Calculated properties

| compound | space group | case | method | remark | result |
|---|---|---|---|---|---|
| ordered W₀.₅Mo₀.₅O₃ | P4mm | neutral oxygen-site vacancy (next to 1 Mo), supercell of 32 atoms | GGA-PBEsol | - | calculated largest energy gap near the Fermi level 0.319 eV; calculated ε(lowest unoccupied) − ε(highest occupied) 0.000 eV |
| EuGe2-type CaSi2 | P-3m1 | (11-20) surface, 9.7 Å film | GGA-PBEsol | doubtful: it includes the strain energy of another functional's geometry | specific surface energy 0.93 J m⁻² |